Calculated properties

formula	symmetry	case	functional	remark	result
Cu3Au-type Ag3Au	-	-	MACE-MPA-0 (machine-learned potential)	-	bulk modulus 92 GPa
Sr3CrN3	P6_3/m	(0001) face, 13.0 Å thin film	DFT (r2SCAN)	doubtful: a reported test of magnetic order or of stability may not show what is said of it	surface energy 0.74 J/m2
HgCd2S2Se	P3m1	(11-20) face, 6.4 Å thin film	hybrid DFT (HSE06)	-	electron affinity 4.08 eV
Au5CuSn6	R-3	-	DFT (r2SCAN)	-	volume 22.3 Å³/atom